Calculated properties

crystal  space group  case  measured  functional  remark  result
Ba3SbBO3  P63/mmc  at 600 K  -  r2SCAN+rVV10  -  κ_ph 1.1 W m-1 K-1; lattice thermal conductivity κ_pure of isotopically pure material 1.1 W m-1 K-1; lattice contribution to the thermal conductivity with 100 nm grains 0.91 W m-1 K-1; phonon thermal diffusivity D_ph 0.69 mm²/s; isochoric heat capacity per unit volume 1.56 MJ/(m³ K); C_v-weighted anharmonic phonon linewidth as % of frequency 6.9
K6InTe4Cl  P63mc  at 300 K  -  r2SCAN+rVV10  -  a-axis lattice thermal conductivity 0.38 W m-1 K-1; b-direction phonon thermal conductivity k_ph 0.38 W m-1 K-1; κ_L along c 0.38 W m-1 K-1
Ta2S  Pbcm  at 600 K  -  r²SCAN  metallic, and in good metals electrons carry most of the heat; the lattice part leaves out scattering by electrons, so may be too high  a-axis lattice thermal conductivity 4.0 W m-1 K-1; b-direction phonon thermal conductivity k_ph 5.8 W m-1 K-1; κ_L along c 2.1 W m-1 K-1
CeSiO4  I41/amd  at 300 K  -  r²SCAN  -  κ_ph 11 W m-1 K-1; lattice thermal conductivity κ_pure of isotopically pure material 11 W m-1 K-1; lattice contribution to the thermal conductivity with 100 nm grains 7.3 W m-1 K-1; phonon thermal diffusivity D_ph 4.8 mm²/s; isochoric heat capacity per unit volume 2.31 MJ/(m³ K); C_v-weighted anharmonic phonon linewidth as % of frequency 1.2
alpha-LiAlO2  R-3m  at 600 K  -  r²SCAN  -  κ_ph 11 W m-1 K-1; lattice thermal conductivity κ_pure of isotopically pure material 11 W m-1 K-1; lattice contribution to the thermal conductivity with 100 nm grains 9.4 W m-1 K-1; phonon thermal diffusivity D_ph 2.3 mm²/s; isochoric heat capacity per unit volume 4.65 MJ/(m³ K); C_v-weighted anharmonic phonon linewidth as % of frequency 3.9
NaSr4Sb3O12  P21/c  at 600 K  -  r²SCAN  -  a-axis lattice thermal conductivity 1.5 W m-1 K-1; b-direction phonon thermal conductivity k_ph 1.5 W m-1 K-1; κ_L along c 1.5 W m-1 K-1
MnPd2O6  P-31m  at 300 K  -  r2SCAN+rVV10  -  κ_ph 110 W m-1 K-1; lattice thermal conductivity κ_pure of isotopically pure material 120 W m-1 K-1; lattice contribution to the thermal conductivity with 100 nm grains 43 W m-1 K-1; phonon thermal diffusivity D_ph 40 mm²/s; isochoric heat capacity per unit volume 2.65 MJ/(m³ K); C_v-weighted anharmonic phonon linewidth as % of frequency 0.26
FePS  Pmn21  at 600 K  -  r²SCAN  metallic, and in good metals electrons carry most of the heat; the lattice part leaves out scattering by electrons, so may be too high  a-axis lattice thermal conductivity 18 W m-1 K-1; b-direction phonon thermal conductivity k_ph 22 W m-1 K-1; κ_L along c 20 W m-1 K-1
EuBi2O4Cl  P4/mmm  at 300 K  -  r²SCAN  -  a-axis lattice thermal conductivity 10 W m-1 K-1; b-direction phonon thermal conductivity k_ph 10 W m-1 K-1; κ_L along c 1.3 W m-1 K-1
Gd7O12  R-3  at 300 K  -  r²SCAN  metallic, and in good metals electrons carry most of the heat; the lattice part leaves out scattering by electrons, so may be too high  κ_ph 3.2 W m-1 K-1; lattice thermal conductivity κ_pure of isotopically pure material 3.2 W m-1 K-1; lattice contribution to the thermal conductivity with 100 nm grains 2.4 W m-1 K-1; phonon thermal diffusivity D_ph 1.3 mm²/s; isochoric heat capacity per unit volume 2.42 MJ/(m³ K); C_v-weighted anharmonic phonon linewidth as % of frequency 2.9
pseudowollastonite-type SrGeO3  C2/c  at 300 K  -  r²SCAN  -  a-axis lattice thermal conductivity 2.0 W m-1 K-1; b-direction phonon thermal conductivity k_ph 1.9 W m-1 K-1; κ_L along c 2.6 W m-1 K-1
NaAlSi3O8  P-1  at 300 K  thermal conductivity = 2.2 W/(m K) (albite)  r²SCAN  -  κ_ph 1.9 W m-1 K-1; lattice thermal conductivity κ_pure of isotopically pure material 1.9 W m-1 K-1; lattice contribution to the thermal conductivity with 100 nm grains 1.7 W m-1 K-1; phonon thermal diffusivity D_ph 0.93 mm²/s; isochoric heat capacity per unit volume 2.05 MJ/(m³ K); C_v-weighted anharmonic phonon linewidth as % of frequency 4.8
Na2ZnPt2O6  C2/m  at 300 K  -  r²SCAN  -  a-axis lattice thermal conductivity 12 W m-1 K-1; b-direction phonon thermal conductivity k_ph 10 W m-1 K-1; κ_L along c 3.1 W m-1 K-1
In3O2F5  Pnma  at 300 K  -  r²SCAN  -  a-axis lattice thermal conductivity 3.9 W m-1 K-1; b-direction phonon thermal conductivity k_ph 2.2 W m-1 K-1; κ_L along c 3.0 W m-1 K-1
Sr2CaIrO6  P21/c  at 600 K  -  r²SCAN  -  a-axis lattice thermal conductivity 1.6 W m-1 K-1; b-direction phonon thermal conductivity k_ph 1.5 W m-1 K-1; κ_L along c 1.8 W m-1 K-1
SbTeI  C2/m  at 300 K  -  r2SCAN+rVV10  -  a-axis lattice thermal conductivity 0.46 W m-1 K-1; b-direction phonon thermal conductivity k_ph 2.3 W m-1 K-1; κ_L along c 0.58 W m-1 K-1
ZnSnSbP  I212121  at 300 K  -  r2SCAN+rVV10  -  a-axis lattice thermal conductivity 13 W m-1 K-1; b-direction phonon thermal conductivity k_ph 15 W m-1 K-1; κ_L along c 11 W m-1 K-1
Ca2P2Se6  R-3  at 600 K  -  r2SCAN+rVV10  -  a-axis lattice thermal conductivity 1.6 W m-1 K-1; b-direction phonon thermal conductivity k_ph 1.6 W m-1 K-1; κ_L along c 0.40 W m-1 K-1
ordered W0.25Mo0.75Se2  P-6m2  at 300 K  -  r2SCAN+rVV10  -  a-axis lattice thermal conductivity 51 W m-1 K-1; b-direction phonon thermal conductivity k_ph 51 W m-1 K-1; κ_L along c 1.5 W m-1 K-1
Y2ZnMnO6  P21/c  at 600 K  -  r2SCAN+U  -  κ_ph 2.8 W m-1 K-1; lattice thermal conductivity κ_pure of isotopically pure material 2.8 W m-1 K-1; lattice contribution to the thermal conductivity with 100 nm grains 2.4 W m-1 K-1; phonon thermal diffusivity D_ph 0.79 mm²/s; isochoric heat capacity per unit volume 3.52 MJ/(m³ K); C_v-weighted anharmonic phonon linewidth as % of frequency 4.9
Na4Al3Ge3O12Cl sodalite  -  at 600 K  -  r²SCAN  -  κ_ph 2.6 W m-1 K-1; lattice thermal conductivity κ_pure of isotopically pure material 2.6 W m-1 K-1; lattice contribution to the thermal conductivity with 100 nm grains 1.9 W m-1 K-1; phonon thermal diffusivity D_ph 1.1 mm²/s; isochoric heat capacity per unit volume 2.34 MJ/(m³ K); C_v-weighted anharmonic phonon linewidth as % of frequency 5.1
Sr6MnN5  P63/mcm  at 300 K  -  r²SCAN  -  κ_ph 2.6 W m-1 K-1; lattice thermal conductivity κ_pure of isotopically pure material 2.6 W m-1 K-1; lattice contribution to the thermal conductivity with 100 nm grains 1.9 W m-1 K-1; phonon thermal diffusivity D_ph 1.5 mm²/s; isochoric heat capacity per unit volume 1.76 MJ/(m³ K); C_v-weighted anharmonic phonon linewidth as % of frequency 3.3
beta-MoSi2  P6222  at 600 K  -  r²SCAN  -  κ_ph 9.5 W m-1 K-1; lattice thermal conductivity κ_pure of isotopically pure material 9.9 W m-1 K-1; lattice contribution to the thermal conductivity with 100 nm grains 7.2 W m-1 K-1; phonon thermal diffusivity D_ph 3.2 mm²/s; isochoric heat capacity per unit volume 2.98 MJ/(m³ K); C_v-weighted anharmonic phonon linewidth as % of frequency 1.0
SrBiO2F  P21/m  at 300 K  -  r²SCAN  -  a-axis lattice thermal conductivity 2.2 W m-1 K-1; b-direction phonon thermal conductivity k_ph 4.7 W m-1 K-1; κ_L along c 2.8 W m-1 K-1